Simulation summary

compound & symmetry & lab value & theory & result \\
\hline
lithium aluminum telluride LiAlTe$_{3}$ & Cc & - & r2SCAN+rVV10 & average volume per atom 32.5 Å³/atom \\
hafnium selenide HfSe$_{3}$ & P2$_{1}$/m & optical gap = 1.02 eV (ZrSe3 type, diffuse reflectance spectroscopy) & HSE06+D3 & calculated band gap 0.62 eV \\
FeOCl & Imma & - & r2SCAN+rVV10 & largest local moment 3.60 Bohr magnetons; μ_0M_s 0.00 T; lowest energy among non-FM spin configurations, referenced to FM -274.5 meV per magnetic atom \\
Tl$_{3}$SbS$_{3}$ & R3m & - & G0W0 from r2SCAN (with r2SCAN's spin-orbit coupling added) & calculated E$_{g}$^dir (G0W0+SOC) 1.17 eV; lowest direct bandgap relative to the fundamental bandgap (one-shot GW with spin-orbit interaction) 0.09 eV \\